## gas-phase dissociation Ni(OH)(dmamp) → Ni(OH) + dmamp, dmamp: 1-dimethylamino-2-methyl-2-propoxo
PBE0-D3(BJ)//ωB97X-D3(BJ) results
remark: not checked against measurements; the double hybrid and the other functionals disagree
bond strength (BDE, 0 K): 4.32 eV

## gallium(III) nitride, substitutional Pd impurity at the Ga site (PdGa), charge -1, spin 1, about Cs symmetry, nucleus: N with 3 Ga at 1.90 to 1.91 Å and 1 Pd at 2.14 Å, 2.14 Å from the atom with the most spin
HSE06 hybrid DFT results
¹⁴N isotropic hyperfine coupling constant: 16.8 MHz
¹⁴N dipolar HFCC A_dip (A∥ = A_iso + 2A_dip): 5.16 MHz
¹⁴N nuclear quadrupole coupling constant: 0.40 MHz
quadrupolar asymmetry parameter η_Q: 0.80
spin-up minus spin-down electron count in the atom's Voronoi cell: 0.219 electrons
N_s↑ − N_s↓ in the atom's PAW sphere: 0.014 electrons

## Si0.5Ge0.5(100) slab with one Si-bound OH and one Ge-bound H per dimer, alternating between the two sides of the row, N atom (in N2, which has no bond to the surface; bonded to N; accepting an H bond from O; one of 2 alike) of reacted N2O (split into N2 (with no bond to the surface) and O (on Si)), coverage 0.82 per nm²
r2SCAN on r2SCAN+rVV10 geometries results
remark: one random arrangement of the alloy; other products may be lower; less sure, as electrons probably drifted into a level that the hole pulls down; a charge-transfer final state, so the main line may lie higher
final-state partial charge on N from Bader analysis, including the charge of the core hole: -0.69 e
screening electrons gained by the adsorbate with the core hole (Bader count, which overstates charge transfer): 0.71

## A-lanthanum(III) oxide, Hf–O defect pair (Hf_La–O_i), charge +2, spin 1/2, about C1 symmetry, nucleus: Hf with 6 O at 2.05 to 2.27 Å, part of the defect, 3.2 Å from the atom with the most spin
DD-PBE0 on HSE06 geometries results
spin-up minus spin-down electron count in the atom's Voronoi cell: -0.010 electrons

## m-hafnium dioxide, S–Cu defect pair (S_O–Cu_i), in its lowest form at each charge
HSE06 hybrid DFT results
remark: not checked against measurements
defect level E(+1/-1) − E_v, hydrostatic strain with ΔV/V₀ = -1.5%: 4.861 eV
defect level E(+1/-1) − E_v, hydrostatic strain with ΔV/V₀ = +1.5%: 4.641 eV
(+1/-1) charge transition level above the VBM at -2% biaxial strain in the (001) plane: 4.701 eV
(+1/-1) charge transition level above the VBM at +2% biaxial strain in the (001) plane: 4.805 eV
(+1/-1) charge transition level above the VBM at -1% strain under uniaxial stress along [100]: 4.829 eV
(+1/-1) charge transition level above the VBM at +1% strain under uniaxial stress along [100]: 4.642 eV

## SiO2/Si(001) (model 3), Si atom (bonded to 2 O at 1.64 Å, 1 N at 1.68 Å and 1 Si at 2.29 Å; bonded to the added N; 0.6 Å into the Si from the interface) at a regular Si-Si bond with added NH (charge 0; 1.2 Å into the Si from the interface) in a stack
r2SCAN ΔSCF on HSE06 geometries results
remark: atoms' shifts narrowly missed their lab check; one small model of the interface; the frozen core made Si's shifts 12% too large in test molecules
Si 2p XPS chemical shift from the mean binding energy inside the defect-free silicon: 2.05 eV

## clean θ-TaN(0001) slab terminated in Ta, ordered monolayer of the thiol C18H38S (R-SH → RS* + ½ H2, R = octadecyl), 3.84 molecules per nm², 2 per cell
rev-vdW-DF2 results
remark: not checked against measurements
bare-substrate work function: 5.26 eV

## transition state of the gas-phase ligand exchange GeH4 + Al(N(CH3)2)3 → GeH3N(CH3)2 + AlH(N(CH3)2)2, singlet path
ωB97X-D3(BJ) results
distance between the Ge and H atoms of the bond being broken: 1.76 angstrom
Mayer bond order for the Ge-H bond being cleaved: 0.49
distance between the Al and N atoms of the bond being broken: 1.91 angstrom
Mayer bond order for the Al-N bond being cleaved: 0.73
bond-forming Ge···N distance: 2.14 angstrom
Mayer bond order of the forming Ge-N bond: 0.45

## zinc(II) selenide, Al–In defect pair (AlZn–InZn), charge 0, Cs symmetry, local vibrational mode: the highest of 3, mainly a stretch of Se-Al
r2SCAN meta-GGA results
harmonic wavenumber ν̃: 338 cm-1
ω_harm (64-site cell, 1 k-point): 354 cm-1

## reaction Al(C2H5)* → Al* + C2H5* on Al/Cu-terminated θ-CuAl2(101)
harmonic transition-state theory on optB88-vdW//rev-vdW-DF2 results
remark: the same calculation in rev-vdW-DF2 missed its lab check on barriers
log10(k_1/s⁻¹), forward step, T = 200 °C: 4.1
log10(k_1/s⁻¹), forward step, T = 300 °C: 5.5
log10(k_1/s⁻¹), forward step, T = 400 °C: 6.5
log₁₀(k_−1/s⁻¹), reverse step, per site with θ = 1 for each reacting adsorbate, T = 300 °C: 6.4

## hexagonal tungsten carbide (P-6m2, no. 187), Cl interstitial defect (Cl_i), most stable site, Cl taken from HCl with release of H2
r2SCAN+rVV10 on rescaled r2SCAN geometries results
remark: not checked against measurements; the small cell strains the interstitial, raising its energy
dissolution energy neglecting zero-point vibrations: 9.37 eV
impurity solution energy after r2SCAN zero-point correction: 9.40 eV

## non-crystalline In–Ga–Zn oxide with [In]:[Ga]:[Zn] = 1:3:6, O atom (bonded to 2 In and 2 Zn; 2.61 Å from the defect) at interstitial H (charge -1; as H on metal; nearest metals Zn at 1.6 Å, Zn at 1.8 Å, Ga at 2.5 Å, Zn at 3.1 Å and In at 3.2 Å)
LAK on r2SCAN geometries results
remark: such values missed their lab check; a learned potential made the glass; usually not the lowest form at this charge; the sign means little, as η is near 1
nuclear quadrupole coupling constant C_Q of ¹⁷O: -2.42 MHz

## α-aluminium oxide (R-3c, no. 167), Mg–Zr defect pair (MgAl–ZrAl), charge +1, spin 1/2, about C1 symmetry, nucleus: O with 3 Al at 1.86 to 1.95 Å and 1 Mg at 2.10 Å, 2.71 Å from the atom with the most spin
PBEsol on HSE06 geometries results
isotropic part of the ¹⁷O hyperfine tensor: -1.77 MHz
axial component of the ¹⁷O hyperfine tensor, (A∥ − A_iso)/2: -5.13 MHz
e²qQ/h for ¹⁷O: 2.74 MHz
spin-up minus spin-down electron count in the atom's Voronoi cell: 0.030 electrons

## beta-Ga2O3 (C2/m), Br on O's site, on the O site with 3 Ga neighbours at a mean 1.91 Å, net spin 1 μB at charge +2 and 0 μB at charge +1
HSE06 hybrid DFT results
remark: one charge is never the lowest (negative U); from an extrapolated curve; such barriers missed their lab check, and real ones can be far lower
Marcus activation energy for electron capture by the defect in charge state +2: 1.70 eV

## Ir(acac)3(ad) + O(ad) → Ir(CH3C(O)CHC(CH2)O)(acac)2(ad) + OH(ad) at the iridium (100) surface, acac: acetylacetonate
harmonic transition-state theory on optB88-vdW//rev-vdW-DF2 results
remark: the same calculation in rev-vdW-DF2 missed its lab check on barriers; the barrier may be too low, as DFT didn't follow the whole path
log10 of the forward rate constant in s⁻¹ at 200 °C, per site at unit coverages: 4.7
log10 of the forward rate constant in s⁻¹ at 300 °C, per site at unit coverages: 5.9
log10 of the forward rate constant in s⁻¹ at 400 °C, per site at unit coverages: 6.9
log₁₀(k_−1/s⁻¹), reverse step, per site with θ = 1 for each reacting adsorbate, T = 300 °C: -6.3

## zinc-blende boron nitride, C–vacancy defect pair (CN–VB), charge -1, spin 1/2, about Cs symmetry, nucleus: B with 4 N at 1.52 to 1.59 Å, 1.52 Å from the atom with the most spin, mean of 2 alike, the higher in isotropic coupling's size of 2 such
r2SCAN on HSE06 geometries results
¹¹B quadrupolar coupling constant C_Q: -0.60 MHz
spin-up minus spin-down electron count in the atom's Voronoi cell: -0.006 electrons

## amorphous In-Ga-Zn oxide (In:Ga:Zn = 10:1:1), O atom (bonded to 2 In and 2 Zn; 3.00 Å from the defect) at interstitial H (charge -1; as a hydroxyl; nearest metals In at 2.7 Å, In at 2.8 Å, Zn at 2.9 Å, In at 3.2 Å and In at 3.3 Å)
HSE06 on r2SCAN geometries results
remark: such values missed their lab check; a learned potential made the glass; it may ionize in a larger cell; metals trap two of the electrons, and in HSE06 such forms are almost never as stable as charge +1
nuclear quadrupole coupling constant C_Q of ¹⁷O: 1.69 MHz

## fluorinated bixbyite In2O3(111), with 3.4 F per nm², reaction In* + F* + NH3(g) → In(NH2)* + HF(g) at a top In atom (originally bonded to 3 O and 3 F), 1.78 nm² cell
HSE06-D3(BJ)//r2SCAN+rVV10 results
remark: not checked against measurements
ΔE_rxn for the ligand-uptake step: 0.44 eV

## MFM capacitor at 0 V (ferroelectric: tetragonal P4mm PbZr0.5Ti0.5O3 (001), both electrodes: Ni (001)), 17 cation planes thick, ending in (Zr,Ti)O2, ordered alloy, fcc Ni strained to fit the film, abrupt single-domain model, planes counted from the interface that the polarization points away from
r2SCAN+rVV10 results
remark: not checked against measurements
out-of-plane polar cation–anion displacement δ_z in cation plane 13: 0.30 angstrom
out-of-plane polar cation–anion displacement δ_z in cation plane 14: 0.39 angstrom
out-of-plane polar cation–anion displacement δ_z in cation plane 15: 0.30 angstrom
out-of-plane polar cation–anion displacement δ_z in cation plane 16: 0.29 angstrom
out-of-plane polar cation–anion displacement δ_z in cation plane 17: 0.21 angstrom

## amorphous In-Ga oxide (In:Ga = 1:2), H atom (neighbours Ga at 1.54 Å (which has 3 O), Ga at 1.94 Å (5 O); nearest O at 2.34 and 2.57 Å) at an O vacancy holding one H (charge 0; as H on metal; the missing O was bonded to 1 In and 2 Ga; nearest metals Ga at 1.7 Å, Ga at 1.9 Å, Ga at 3.0 Å, Ga at 3.2 Å and In at 3.3 Å)
LAK on r2SCAN geometries results
remark: a learned potential made the glass; it may ionize in a larger cell; this form is never the stable one in HSE06
N_s↑ − N_s↓ in the atom's PAW sphere: 0.001 electrons

## reaction MoCp(CO)2(NO)* → MoCp(CO)(NO)* + CO* on Mo(321) precovered with 10.8 NH per nm², 1.67 nm² cell
harmonic transition-state theory on optB88-vdW//rev-vdW-DF2 results
remark: the same calculation in rev-vdW-DF2 missed its lab check on clean surfaces' barriers; the saddle has no imaginary mode on a rigid slab; an earlier saddle may be higher; may be too fast, as any rise to the separated fragments isn't counted
log10 γ (reaction probability per gas-phase collision with the surface, no blocking by the layer, 300 °C): 0.0

## aluminum nitride, Sc–Ti defect pair (ScAl–TiAl), charge -1, spin 1, about Cs symmetry, nucleus: Sc with 4 N at 2.05 to 2.09 Å, part of the defect, 2.85 Å from the atom with the most spin
HSE06 hybrid DFT results
remark: transition-metal guests' couplings missed their lab check; the orbital term is left out, and may be large
smallest-magnitude principal value of the ⁴⁵Sc hyperfine tensor: 1.61 MHz
scandium-45 principal hyperfine parameter of second-largest magnitude: -9.96 MHz
largest-magnitude principal ⁴⁵Sc HFCC: -13.6 MHz
core-polarization contribution to the ⁴⁵Sc isotropic hyperfine coupling constant: -13.0 MHz

## gallium(III) phosphide, Te–vacancy defect pair (TeP–VP), charge 0, atom: P with 4 Ga at 2.34 to 2.36 Å, 3.9 Å from the defect
r2SCAN ΔSCF results
remark: such values missed their lab check, which had only other elements; one k-point can split like atoms by about 0.3 eV
ΔE_B(P 2p) relative to the perfect crystal: -0.19 eV
P 2p initial-state CLS vs. defect-free bulk: -0.14 eV
core-hole screening component of the phosphorus 2p XPS chemical shift vs. the defect-free crystal: -0.05 eV

## ZnTe (F-43m) with Na on 1.56% of the Zn sites (2.8×10²⁰ cm⁻³), periodic array of neutral dopants, at the undoped r2SCAN+rVV10 lattice, no spin-orbit coupling
r2SCAN meta-GGA results
remark: not checked against measurements
undoped-host L-valley offset E_L − E_c: 0.355 eV
change from undoped to doped in the band-edge-referenced energy of the L conduction valley: -0.002 eV

## non-crystalline In–Ga–Zn oxide with [In]:[Ga]:[Zn] = 5:1:6, O atom (bonded to 1 In and 3 Zn at 1.92 to 2.14 Å), defect-free, quenched sample 7
LAK on r2SCAN geometries results
remark: such values missed their lab check; a learned potential made the glass; the sign means little, as η is near 1
nuclear quadrupole coupling constant C_Q of ¹⁷O: -1.89 MHz

## gas-phase reaction W(C6H6)2 → W(C6H6) + C6H6
a collision-limit estimate on CCSD(T)//PBE0-D3(BJ) results
remark: not checked against measurements; a ground state's spin is unsure
log10 of an upper bound on the high-pressure rate constant in s⁻¹ at 200 °C: -24.8

## intermediate of the gas-phase silylation Ir(hfac)(CO)2 + SiH4 → Ir(SiH3)(CO)2 + Hhfac, singlet, whose only reacting bonds are the old Ir-O and the new Ir-Si; Hhfac: hexafluoroacetylacetone (enol), hfac: hexafluoroacetylacetonate
ωB97X-D3(BJ) results
Ir–O distance (bond broken in the reaction): 2.08 angstrom
Mayer bond order of the Ir–O bond broken in the reaction: 0.65
H–Si distance (bond broken in the reaction): 2.65 angstrom
Mayer bond order of the H–Si bond broken in the reaction: 0.07
Ir–Si separation for the bond created by the reaction: 2.36 angstrom
Ir-Si MBO (bond formed on reaction): 0.94

## β-silicon carbide, Al–B defect pair (AlSi–BC), 3C polytype, charge -1, spin 1/2, about C3v symmetry, nucleus: Al with 3 C at 1.96 Å and 1 B at 2.13 Å, part of the defect, 2.13 Å from the atom with the most spin
PBEsol on HSE06 geometries results
remark: the isotropic part lacks core polarization
isotropic ²⁷Al HFCC: 63.3 MHz
²⁷Al dipolar hyperfine coupling b (A_∥ = a_iso + 2b): 25.2 MHz

## Si-terminated TaSi2(10-12) with one Ta atom 3.3 Å below the surface replaced by Rh
BEEF-vdW on rescaled rev-vdW-DF2 geometries results
remark: the same calculation in rev-vdW-DF2 missed its lab check on pure metals
Rh_Ta defect formation energy with chemical potentials from solid Rh and solid Ta: 0.53 eV
energy change on moving the impurity to this site from an equivalent site 4.2 Å below the surface: -0.38 eV

## Ru(CH2CHCHCH2)(PhEt) adsorbed on Ru(0001) precovered with 1.3 PhEt per nm², 1.59 nm² cell, PhEt: ethylbenzene
optB88-vdW//rev-vdW-DF2 results
remark: the same calculation in rev-vdW-DF2 missed its lab check on clean surfaces; an adsorbate's ring lies on the surface, and has nearly left its metal; a bond is so stretched that an adsorbate may be little more than its pieces
weakening of adsorption relative to the clean surface (positive if weaker): 0.77 eV

## gaseous Co(NH2)2Cl2
ωB97M-V//ωB97X-D3(BJ) results
remark: a ground state's spin is unsure
ground-state spin multiplicity (2S+1): 6

## the aqueous oxidation of the Si-C bond of SiF3-CH2SiH3 (a cluster model of SiC or SiCO) by H2O2, 3 further explicit waters, etchant at 1 mol/L, multistep oxidation
r2SCAN-D4/SMD//B3LYP-D4 results
remark: this method missed its lab check; the change with temperature is unreliable
log10 of the Eyring rate constant per bond (s⁻¹) at 80 °C and 1 M etchant: 0.3